First-principles data

PbZn₃Se₄ (P4̄3m) | optB88-vdW (remark: doubtful: the pseudopotential, basis or grid may have caused an error) | C44 0.03 GPa
wolframite indium tantalate | N12 | mean clamped-ion dielectric constant 4.720 | long-wavelength index of refraction (isotropic average) 2.172
ScPdAgZn (Imm2) | DFT-HSE06 | computed E_g 0.0 eV
InBSb2 (R3m) | r2SCAN+SOC | DOS near E_F (about ±0.2 eV) 0.300 states/eV per atom